Simulation summary

We ran RPBE//r2SCAN+rVV10 on the reaction Ru(tmm)(CO)3 → C7H5O3Ru* + H* (by C-H scission; Ru(tmm)(CO)3 = tricarbonyl(trimethylenemethane)ruthenium) on clean Cu(110) (supercell area of 1.08 nm²) (remark: not checked against measurements) and found that its reaction energy (from the separated reactants to the adsorbed products) is 0.74 eV.
When the reaction O-H* + Hf(NMe2)4 → O-Hf(NMe2)3* + HNMe2 (Hf(NMe2)4 = tetrakis(dimethylamido)hafnium) at a full inhibitor layer of (dimethylamino)dimethyl(octyl)silane (bound by SiMe2(nOct)(NMe2) + H* → SiC10H23* + C2H7N; 2.8 per nm²), less one molecule per cell, on amorphous SiO2 surface bearing 4.1 OH groups per nm² (in-plane cell area 1.45 nm², pressure of the gas 10 Pa) is calculated with transition-state theory on HSE06-D3(BJ)//r2SCAN+rVV10 (remark: not checked against measurements; one patch of a glass that a learned potential made; the reference layer relaxed to a lower form; the slab has a lower form; with estimated vibrations), the log10 of the net rate per site in s⁻¹, ignoring competing reactions (150 °C) is -5.9, the log10 of the net rate per site in s⁻¹, ignoring competing reactions (250 °C) is -6.0 and the log10 of the net rate per site in s⁻¹, ignoring competing reactions (350 °C) is -6.0.
We ran transition-state theory on ωB97M-V//r2SCAN+rVV10 on GaCl3 adsorbed on amorphous HfO2 surface bearing 6.7 OH groups per nm² (in-plane cell area 1.19 nm², pressure of the gas 10 Pa) (remark: not checked against measurements; includes a surface proton's move; one patch of a glass that a learned potential made) and found that its log10 of the equilibrium fractional coverage by the intact molecule, ignoring reactions (250 °C) is 0.0.
When MoCl5 adsorbed on a full inhibitor layer of benzaldehyde (bound by benzaldehyde → benzaldehyde*; 2.2 per nm²), less one molecule per cell, on bare TiN(100) (1.78 nm² cell) is calculated with rev-vdW-DF2//r2SCAN+rVV10 (remark: not checked against measurements; its electronic state is in doubt; the inhibitors move aside, over an unknown barrier), the molecular adsorption energy (negative if bound) is -5.00 eV.
We ran transition-state theory on rev-vdW-DF2//r2SCAN+rVV10 on tris(acetylacetonato)rhodium adsorbed on clean Ru(0001) (in-plane cell area 1.57 nm², pressure of the gas 10 Pa) (remark: this method missed its lab check on desorption; crowded by its periodic images; the adsorbed molecule has a nearly broken bond) and found that its log10 of the equilibrium fractional coverage by the intact molecule, ignoring reactions (250 °C) is 0.0.
We ran transition-state theory on rev-vdW-DF2//r2SCAN+rVV10 on the reaction Si(OH)(OtBu)3 → Si(OtBu)3* + OH* (Si(OH)(OtBu)3 = tris(tert-butoxy)(hydroxy)silane) at a full inhibitor layer of (dimethylamino)trimethylsilane (bound by SiMe3(NMe2) → SiC5H14N* + ½ H2; 2.0 per nm²) on clean Mo(110) (in-plane cell area 1.54 nm², pressure of the gas 10 Pa) (remark: not checked against measurements; a product has no bond to the surface, and might desorb; from a constrained structure, not a true saddle; other bonds change too; the inhibitors move aside, over an unknown barrier; with estimated vibrations) and found that its log10 of the net rate per site in s⁻¹, ignoring competing reactions (150 °C) is -16.3, its log10 of the net rate per site in s⁻¹, ignoring competing reactions (250 °C) is -13.9 and its log10 of the net rate per site in s⁻¹, ignoring competing reactions (350 °C) is -12.2.
When the reaction Hf(NMe2)4 → C8H23HfN4* + H* (by C-H scission; Hf(NMe2)4 = tetrakis(dimethylamido)hafnium) at a full inhibitor layer of (dimethylamino)dimethyl(octyl)silane (bound by SiMe2(nOct)(NMe2) → SiC11H26N* + CH3*; 1.3 per nm²) on clean W(110) (supercell area of 1.48 nm²) is calculated with r2SCAN+rVV10, the Bader charge of the reacting W atom at the transition state is 0.07 e, the Bader charge of the reacting C atom at the transition state is 0.43 e and the Bader charge of the reacting H atom at the transition state is -0.35 e.
We ran transition-state theory on r2SCAN+rVV10 on the reaction GeCl4 → GeCl3* + Cl* (opening one of the surface's Si-Ge bonds) on dimerized (100) face of Si0.5Ge0.5 (2×1 reconstruction, every dimer atom singly Cl-terminated) (in-plane cell area 1.22 nm², pressure of the gas 10 Pa) (remark: this method missed its lab check on sticking probabilities; a lower path may exist; one random arrangement of the alloy) and found that its Arrhenius activation energy of the reaction from the adsorbed state (250 °C) is 2.87 eV, its log10 of the prefactor of the reaction from the adsorbed state in s⁻¹ (250 °C) is 12.4, its log10 of the rate constant of the reaction from the adsorbed state in s⁻¹ (250 °C) is -15.3, its log10 of the reverse rate constant in s⁻¹ (250 °C) is -4.1 and its log10 of the forward rate per site in s⁻¹, ignoring the reverse reaction (250 °C) is -25.0.